crystal & system & functional & remark & ΔEel for the reaction [eV] & Gibbs free energy change at 200 °C for gaseous reactants and products each at 1 bar [eV] & Gibbs free energy change at 300 °C for gaseous reactants and products each at 1 bar [eV] & Gibbs free energy change at 400 °C for gaseous reactants and products each at 1 bar [eV] \\
\hline
reaction 2 Ni(PF3)4(g) + 3/2 [AlCl3]2(g) + 9/2 H2(g) → Ni2Al3(s) + 8 PF3(g) + 9 HCl(g) & - & rev-vdW-DF2 & this method missed its lab check, putting depositions too far uphill & 11.59 & 4.35 & 2.95 & 1.58 \\
reaction Ni(CH2CHCH2)Cp(g) + 8 HCOOH(g) → Ni(s) + 16 CO(g) + 13 H2(g) & - & RPBE//rev-vdW-DF2 & this method missed its lab check, putting depositions too far uphill & 15.78 & -0.69 & -3.43 & -6.19 \\
the reaction Ir(C2H4)2(acac)(g) + 7 O3(g) → Ir(s) + 9 CO(g) + 15/2 H2(g) + 7 O2(g) & acac: acetylacetonate & RPBE//rev-vdW-DF2 & this method missed its lab check, putting depositions too far uphill & -14.09 & -26.47 & -28.67 & -30.85 \\
W(s) formation from W(CH3)6(g) and 6 HCOOH(g) with 12 CO(g) and 15 H2(g) as by-products & - & RPBE//rev-vdW-DF2 & this method missed its lab check, putting depositions too far uphill & 12.00 & -3.94 & -6.56 & -9.21 \\
reaction Rh(EtCp)(cod)(g) + 9/2 CH3OH(g) → Rh(s) + 15/2 C2H4(g) + 9/2 HCHO(g) & cod: 1,5-cyclooctadiene & r2SCAN+rVV10//rev-vdW-DF2 & this method missed its lab check, putting depositions too far uphill & 8.75 & 2.57 & 1.47 & 0.37 \\
reaction Ti(CH3)Cl3(g) + 2/3 Si3H8(g) → TiSi2(s) + 2/3 H2(g) + CH4(g) + 3 HCl(g) & - & rev-vdW-DF2 & this method missed its lab check, putting depositions too far uphill & 0.74 & -0.66 & -0.96 & -1.25 \\
reaction MoBr4(g) + Si3H8(g) → MoSi2(s) + SiBr4(g) + 4 H2(g) & - & rev-vdW-DF2 & this method missed its lab check, putting depositions too far uphill & -4.14 & -5.36 & -5.58 & -5.80 \\